- tetragonal Mn2NbZr (space group I4_1/amd), spins alternating (001) planes: r²SCAN density of states within about 0.4 eV of the Fermi energy 0.815 states/eV per atom, largest local magnetic moment (spin contribution) 0.000 μ_B
- triclinic ordered HgSnAs0.5Sb1.5 (space group P1): MS-PBEl density of states within about 0.4 eV of the Fermi energy 0.111 states/eV per atom
- trigonal Mn8VW3 (space group P3m1), +1.2% biaxial strain in the (0001) plane: GGA-PBEsol density of states within about 0.4 eV of the Fermi energy 1.365 states/eV per atom, E(ε) − E(0) 5.471 meV atom⁻¹, average in-plane stress (σ_xx + σ_yy)/2 (tensile > 0) 6.088 GPa
- hexagonal AlGa2N2P (space group P6_3mc), -4.5% uniaxial strain along [1-100], other dimensions held: rev-vdW-DF2 density of states within about 0.4 eV of the Fermi energy 0.071 states/eV per atom, E(ε) − E(0) 18.78 meV atom⁻¹, uniaxial stress σ (positive in tension) -9.924 GPa
- rhombohedral BaO8Pd4 (space group R-3m): LDA density of states within about 0.4 eV of the Fermi energy 0.829 states/eV per atom
- Sn5S7 (space group P-3m1), +1.6% biaxial strain in the (0001) plane: rev-vdW-DF2 density of states within about 0.4 eV of the Fermi energy 0.414 states/eV per atom, average in-plane stress (σ_xx + σ_yy)/2 (tensile > 0) 1.079 GPa
- Mn3NbAg8 (space group P3m1), at 10 GPa: SOGGA density of states within about 0.4 eV of the Fermi energy 0.749 states/eV per atom, spin polarization near E_F -43.59 %, largest local magnetic moment (spin contribution) 4.037 μ_B
- orthorhombic AlCo3RuTi3 (space group C222_1): r²SCAN density of states within about 0.4 eV of the Fermi energy 0.398 states/eV per atom, spin polarization near E_F 79.50 %, largest local magnetic moment (spin contribution) 1.214 μ_B